Computed values

Pb3CdTe4(100) slab (space group C2/m), 14.6 Å slab by HSE06@PBE -> computed lowest direct band-gap energy E_dir 1.149 eV
ordered Ge0.25Sn0.75O2 (space group P2/m), neutral V_Sn (site 1 of 2), 48-atom host supercell by DFT (r2SCAN) -> total spin magnetic moment of the cell 4 μ_B, largest on-site spin moment 0.726 μ_B
ordered CrP0.5As0.5 (space group Pmn21) by PW91 (remark: doubtful: it includes the strain energy of another functional's geometry) -> E_form -0.32 eV per atom
ZrSnS4 (space group Imma) by MACE-MPA-0+D3(BJ) (machine-learned potential) -> bulk modulus K 51 GPa
ordered In0.5Ga0.25Al0.25Sb (space group Cm) by DFT (PBEsol) -> volume 31.6 Å3/atom
NiCu2Al (space group P3m1) by DFT (PBE) (remark: without LO-TO splitting) -> maximum zone-center phonon frequency (no LO-TO splitting) 338 1/cm
ordered InAs0.5Sb0.5(11-20) slab (space group R3m), 11.2 Å slab by HSE06+D3(BJ)-ATM -> ionization energy 5.02 eV
B3 AlAs by HSEsol -> computed band gap 2.04 eV; vs experimental value: band gap 2.16 eV (cubic, indirect)
rock-salt InP (space group Fm-3m) by revPBE -> D(E) averaged from about 0.2 eV below to about 0.2 eV above E_F 0.589 states/eV per atom, avg. Fermi velocity v_F 6.675 10⁵ m/s
ordered In0.5Ga0.5P (space group P3m1), neutral V_In, 36-atom host supercell by DFT (r2SCAN) (remark: doubtful) -> total spin magnetic moment of the cell 0.250 μ_B, largest on-site spin moment 0.048 μ_B
ZnBi2Se4 (space group R-3m) by PET-OMAD-S+D3(BJ) (machine-learned potential) (remark: without LO-TO splitting) -> maximum zone-center phonon frequency (no LO-TO splitting) 196 1/cm
Lu4ScGaAl2O12 (space group R3) by rev-vdW-DF2 -> computed band gap 3.89 eV
TiNbRu4Al2 (space group P4/mmm), Ga_Al (site 1 of 2), substitution level 1/8 by DFT (r2SCAN) -> a-axis lattice constant 4.319 Å, c 6.106 Å, average distance from the impurity site to the 8 nearest atoms 2.646 Å, ΔV/V (per-atom volumes) 0.054 %
Ti2HfCN2 (space group I4/mmm) by DFT (PBEsol) -> a-axis lattice constant 3.103 Å, c 12.91 Å, theoretical density 8.392 g/cm3, average nearest-neighbor distance ⟨d_NN⟩ 2.105 Å, closest atom–atom distance 2.063 Å
NbWS4 (space group P-6m2), neutral H interstitial, 24-atom cell by GFN1-xTB (tight binding) -> D(E) averaged from about 0.4 eV below to about 0.4 eV above E_F 0.368 states/eV per atom
orthorhombic MnP (space group Pnma), (001) surface, 8.8 Å film by DFT (PBE) -> average nearest-neighbor distance ⟨d_NN⟩ 2.274 Å, z_max − z_min of the slab's atomic positions 8.015 Å, closest atom–atom distance 2.242 Å
Al5P4As (space group I-4), (100) surface, 8.7 Å film by PBE+D3(BJ) (remark: doubtful: it includes the strain energy of another functional's geometry) -> specific surface energy 1.67 J m⁻²
GaAlNP (space group P3m1), Pb_Ga (next to 4 N), 12.5% Pb-doped by DFT (PBEsol) -> a-axis lattice constant 3.541 Å, c 11.58 Å, average distance from the impurity site to the 4 nearest atoms 2.354 Å, ΔV/V (per-atom volumes) 3.435 %
rock-salt CaSe (space group Fm-3m), (110) surface, 10.4 Å film by DFT (PBEsol) -> ionization energy 4.27 eV
PtGe4 (space group P4/nbm) by PET-MAD-S 1.6 (machine-learned potential) -> elastic stiffness c44 30.46 GPa
Si5C4Ge (space group I-4) by PET-OMat-S+D3(BJ) (machine-learned potential) -> volume 11.9 Å3/atom
CuAu-ordered In0.5Ga0.5Sb by PET-OMAD-S (machine-learned potential) -> highest phonon frequency at q = 0 for the cell used in the calculation 198.6 1/cm, enthalpy of mixing ΔH_mix from the F-43m end members InSb and GaSb 14.22 meV/atom
MgAlB4 (space group Immm), neutral V_Al, 24-atom supercell, elemental reference states by r2SCAN+D3(BJ) (remark: doubtful: it includes the strain energy of another functional's geometry) -> E_form 2.24 eV
rock-salt AgCl (space group Fm-3m), (001) surface, 16.8 Å film by DFT (LDA) (remark: doubtful: it includes the strain energy of another functional's geometry) -> specific surface energy 0.40 J m⁻²